At the DFT-r2SCAN level, tetragonal Cu-Au-Ga compound Cu2Au5Ga [I4/mmm, tetragonal] shows a resistivity times mean free path along worst axis of 11.6 ×10⁻¹⁶ Ω m².

According to DFT-r2SCAN, Pd3Zn5 [Cmmm] has a resistivity times mean free path along worst axis of 13.1 ×10⁻¹⁶ Ω m².

According to DFT-r2SCAN, orthorhombic Ba-Ca-Zn compound Ba2CaZn3 [Cmmm, orthorhombic] has a resistivity times mean free path along worst axis of 26.4 ×10⁻¹⁶ Ω m².

At the DFT-r2SCAN level, orthorhombic Sr-Pt-Ga compound Sr3Pt2Ga9 [Immm, orthorhombic] shows a resistivity times mean free path along worst axis of 42.9 ×10⁻¹⁶ Ω m².

According to DFT-r2SCAN, tetragonal Y2Pd4CuSb3 (yttrium palladium copper antimonide) [P-4m2, tetragonal] has a resistivity times mean free path along worst axis of 24.1 ×10⁻¹⁶ Ω m².

At the DFT-r2SCAN level, tetragonal Ti-Co-Ga compound Ti5Co4Ga [P4/mmm, tetragonal] shows a resistivity times mean free path along worst axis of 37.9 ×10⁻¹⁶ Ω m² and a spin polarisation of current of 51 %.

At the DFT-r2SCAN level, monoclinic TiMo2S4 (titanium molybdenum sulfide) [C2/m, monoclinic] shows a resistivity times mean free path along worst axis of 226 ×10⁻¹⁶ Ω m².

According to DFT-r2SCAN, monoclinic La-Ru-Zn compound La2RuZn6 [C2/m, monoclinic] has a resistivity times mean free path along worst axis of 29.6 ×10⁻¹⁶ Ω m².